{"formula": "Ag2BaGe2", "sg": "#129", "xc": "DFT (r2SCAN)", "total magnetic moment per atom [μB per atom]": 0.00}
{"formula": "SrZrAsH", "sg": "P4/nmm", "xc": "DFT-PBEsol", "total magnetic moment per atom [μB per atom]": 0.00}